Calculated properties

formula & symmetry & system & functional & remark & result \\
\hline
hexagonal ruthenium & P6$_{3}$/mmc & Ca solute atom at an Ru lattice site, coherent TB on (10$\bar{1}$2), & RPBE on r2SCAN geometries & not checked against measurements; the reference site may not be converged & segregation energy at the smaller site in the fault plane (negative = bound) 0.302 eV; E$_{seg}$ at the most stable site near the fault, negative for binding -1.295 eV \\
hexagonal silicon carbide & P6$_{3}$mc & Sb_Si at a triple Shockley stacking fault (3SSF) of type (5,3) on (0001), 4H polytype, Zhdanov notation read towards the Si face, charge state +1 & r2SCAN (VASP) & not checked against measurements; uncertain by about 0.01 eV from the potential step across the fault & segregation energy (on the site nearest the fault plane, negative if bound, from the bulk's hexagonal site, from the side of the polar fault on which the guest's energy is lower) 0.187 eV; segregation energy (on the lowest site near the fault, negative if bound, from the bulk's hexagonal site, from the side of the polar fault on which the guest's energy is lower) 0.117 eV \\